DFT results

wurtzite GaN [P63mc, #186], Ga-site Re (ReGa), charge +2, spin 1, about C3v symmetry, nucleus: Ga with 4 N at 1.92 to 2.04 Å, 3.21 Å from the atom with the most spin, mean of 3 alike / DD-PBE0 on HSE06 geometries (remark: the isotropic part lacks core polarization) / isotropic hyperfine parameter a(⁶⁹Ga): 46.0 MHz / anisotropic part (A∥ − a_iso)/2 of the ⁶⁹Ga hyperfine interaction: 3.69 MHz
Nb [Im-3m], in shear on (110) along [001], other stresses relaxed / r2SCAN (remark: the structure may change to another form before the highest stress; past the first instability in r2SCAN) / length of the most stretched Nb–Nb bond at 35% shear strain: 3.468 Å / length of the most stretched Nb–Nb bond at 38.5% shear strain: 3.545 Å / length of the most stretched Nb–Nb bond at 40.2% shear strain: 3.584 Å / length of the most stretched Nb–Nb bond at 42% shear strain: 3.624 Å
cubic GaAs, complex formed by As-site Te and Ga on the As site (TeAs–GaAs), charge -1, atom: As with 4 Ga at 2.43 to 2.48 Å, 4.0 Å from the defect / HSE06 ΔSCF on r2SCAN geometries (remark: such values missed their lab check; one k-point can split like atoms by about 0.3 eV) / As 3d XPS chemical shift relative to the defect-free host: -0.41 eV
CH3CHCHN(CH3)CH3(ads) → N(CH3)2(ads) + CH3CHCH(ads) on NiSi(010) (Ni–Si termination, axis order b < a < c) / harmonic transition-state theory on rev-vdW-DF2 (remark: this method missed its lab check on barriers) / log₁₀ of the forward rate constant k_f (s⁻¹) at 200 °C: 7.2 / log₁₀ of the forward rate constant k_f (s⁻¹) at 300 °C: 8.5 / log₁₀ of the forward rate constant k_f (s⁻¹) at 400 °C: 9.3 / log10(k_rev/s⁻¹) at 300 °C, per site at unit coverages: 2.0 / common logarithm of the reaction probability per molecule striking the surface from the gas at 300 °C: 0.0
ZrSi2 [Cmcm, #63], P_i diffusion, P on the Si site with that Si atom displaced, slowest direction, along [010] / r2SCAN + harmonic transition-state theory (remark: not checked against measurements; one saddle of the network is mostly a move of host atoms, with an assumed prefactor; a lower path may have been missed; most of the impurity would be trapped at vacancies, so a measured diffusivity would be lower) / log10 of the diffusion coefficient in m²/s at 100 °C: -42.9 / log10 of the diffusion coefficient in m²/s at 400 °C: -26.8 / log10 of the diffusion coefficient in m²/s at 800 °C: -19.4 / activation energy for diffusion from the Arrhenius slope at 400 °C: 2.66 eV / log₁₀ of the diffusivity prefactor in m²/s at 400 °C: -6.9
amorphous oxide of In and Zn in the atomic ratio 1:5, O atom (neighbours Zn at 1.96 Å (which has 4 O), Zn at 1.97 Å (4 O), Zn at 2.08 Å (4 O), Zn at 2.18 Å (3 O); 2.72 Å from the defect) at an O vacancy (charge 0; the missing O was bonded to 4 Zn; nearest metals Zn at 1.4 Å, Zn at 1.7 Å, Zn at 2.1 Å, Zn at 2.5 Å and Zn at 3.6 Å), broadened by 1 eV, energy scale aligned to the experimental peak of ZnO / LAK with a full core hole on r2SCAN geometries (remark: such values missed their lab check; a learned potential made the glass) / oxygen K-edge XAS onset (0.25 Mb cross-section threshold): 531.55 eV / O K-edge absorption centroid position in the 528–548 eV window: 538.24 eV / O K-edge NEXAFS peak position (1st of 2): 533.8 eV / energy position of oxygen K-edge XANES peak 2 of 2: 542.6 eV
h-BN-like AlN with 8.33% Y substitution on the cation sublattice, layers constrained to be planar, in-plane lattice fixed to that of wurtzite (0001) at +1% biaxial strain, one Al44Y4N48 special quasirandom structure / LDA (remark: not checked against measurements) / unit-cell parameter a: 3.181 Å / lattice parameter c: 4.402 Å
reactant complex of the gas-phase ligand exchange TaH3Cp2 + Al(CH3)3 → TaH2(CH3)Cp2 + AlH(CH3)2, in the singlet electronic state / PBE0-D3(BJ)//ωB97X-D3(BJ) (remark: not checked against measurements) / enthalpy at 298 K with respect to the infinitely separated reactants: -74.1 kJ mol⁻¹
the reaction SiH2I2* → SiHI2* + H* on Si-terminated C54-TiSi2(111) precovered with 5.9 I per nm², 1.36 nm² cell / RPBE//rev-vdW-DF2 (remark: the surface itself rearranges; the layer rearranges into a higher form than its reference, and a lower one may exist; the layer has a lower arrangement that the search missed; only an estimate, as no saddle converged) / reverse E_a relative to isolated adsorbed products: 0.99 eV
HfO2 on In3GaZn2O8 (both amorphous), O atom (bonded to 1 H at 0.96 Å, 1 Zn at 2.04 Å, 1 Hf at 2.16 Å and 1 In at 2.28 Å; bonded to the added H; 1.2 Å into the amorphous In3GaZn2O8 from the interface) at an O vacancy with added NH (charge +2; 0.4 Å into the amorphous In3GaZn2O8 from the interface) in a stack / HSE06 ΔSCF (remark: atoms' shifts narrowly missed their lab check; one small model of the interface; includes a wider rearrangement of the stack; the passivant doesn't stay bonded at the defect; a lower structure may be missing) / E_B(O 1s, with defect) − E_B(O 1s, same atom without defect): 2.38 eV
SiH3(NMe2) adsorbed on zinc-blende ZnS(110), with one H2S for each top Zn, a third of them split into SH and H, coverage 0.82 per nm², reacted: SiC2H10N (with H from the surface, unbound) / rev-vdW-DF2//r2SCAN+rVV10 (remark: not checked against measurements; the surface is metastable, as it has a lower form; other products may be lower) / adsorption energy of the reacted state relative to the gas-phase molecule (negative if exothermic): -0.76 eV
amorphous oxide of Ga and Zn in the atomic ratio 1:2, Zn atom (neighbours O at 1.96, 2.01 and 2.05 Å; H at 1.70 Å; nearest metal Zn at 2.90 Å; 1.7 Å from the defect) at an O vacancy holding two H (charge 0; as two H on metals; the missing O was bonded to 4 Zn; nearest metals Zn at 1.6 Å, Zn at 1.8 Å, Zn at 2.3 Å, Zn at 2.6 Å and Zn at 3.4 Å) / r2SCAN (remark: such values missed their lab check; a learned potential made the glass) / ⁶⁷Zn quadrupole coupling constant (C_Q): 15.7 MHz / quadrupolar asymmetry: 0.65